1. SiMe3Cl adsorbed on bare amorphous HfO2, not dissociated, surface concentration 0.84E14 cm-2: r²SCAN+rVV10 (remark: one small patch, and a learned potential made the glass; at best metastable, as a reacted form is lower in r2SCAN+rVV10) closest bonding distance of adsorbate Cl to surface Hf 2.67 Å, maximum change in Si–Cl bond length upon adsorption 0.089 Å, maximum change in Si–C bond length upon adsorption -0.015 Å